| crystal | case | functional | remark | (0/-1) charge transition level above the VBM of monoclinic HfO2 [eV] |
|---|---|---|---|---|
| Hf on Si's site near the interface of monoclinic HfO2(001) on amorphous SiO2 | 1.6 Å into the amorphous SiO2 from interface 2, at a site bonded to 4 O | TASK | one site in one model; one charge is only metastable; includes a wider rearrangement of the stack; the same calculation in HSE06 missed its lab check | 5.73 |